α-cristobalite SiO2(101) with a single-silanol density of 4.9 nm⁻², band of the antisymmetric C-H stretch of CH3 bonded to Hf (2 modes per cell) at the reacting site after the step O-H* + Hf(MeCp)2Me(OMe) → O-Hf(MeCp)2Me* + MeOH, in-plane cell area of 1.6 nm²
functional: rev-vdW-DF2
remark: such values missed their lab check in r2SCAN+rVV10; the product may have lower forms
intensity-weighted mean harmonic frequency: 2992 1/cm

single W adatom on suspended single-layer 1H-MoS2 containing one S vacancy in its upper face, at 6% biaxial tension
functional: rev-vdW-DF2 on r2SCAN+rVV10 geometries
remark: the same calculation in r2SCAN+rVV10 missed its lab check
energy at the top of the pass-through path measured from the adatom state on the pristine monolayer: 0.41 eV

orthorhombic titanium disilicide (#70), free-standing (010) nanofilm (thickness 1.24 nm), a the shortest and c the longest lattice parameter, 18-atomic-layer film, Si-terminated top and bottom by a cut 0.72 Å above the next Ti layer, O coverage of 4.9 atoms/nm² as an ordered layer on the top face, temperature 300 K, transport direction [100], partitioned by atomic-sphere projection
functional: r²SCAN
relative contribution of atomic layer 12 from the top (silicon) to the ballistic conductance: 1.5 %
relative contribution of atomic layer 13 from the top (silicon) to the ballistic conductance: 1.3 %
relative contribution of atomic layer 14 from the top (titanium) to the ballistic conductance: 12.8 %
relative contribution of atomic layer 15 from the top (silicon) to the ballistic conductance: 1.5 %
relative contribution of atomic layer 16 from the top (silicon) to the ballistic conductance: 1.8 %
relative contribution of atomic layer 17 from the top (titanium) to the ballistic conductance: 19.1 %

non-crystalline Ga-Zn oxide of metal composition Ga:Zn = 5:1, O atom (bonded to 3 Ga; 2.59 Å from the defect) at an O vacancy holding two H (charge 0; as two H on metals; the missing O was bonded to 2 Ga and 1 Zn; nearest metals Ga at 1.7 Å, Ga at 1.9 Å, Zn at 2.0 Å, Ga at 3.0 Å and Ga at 3.2 Å)
functional: HSE06 on r2SCAN geometries
remark: such values missed their lab check; a learned potential made the glass
oxygen-17 quadrupolar coupling C_Q: 6.52 MHz